First-principles data

## amorphous InGaZnO4, In atom (bonded to 5 O and 1 H; to 5 O without the defect; 1.92 Å from the defect) at an O vacancy holding one H (charge +1; as H on metal; the missing O was bonded to 1 In, 1 Ga and 1 Zn; nearest metals In at 1.9 Å, Ga at 2.3 Å, Zn at 2.4 Å, In at 2.8 Å and In at 3.4 Å)
HSE06 on r2SCAN geometries results
remark: such values missed their lab check, which had only other elements; a learned potential made the glass
QCC C_Q for In-115: -78 MHz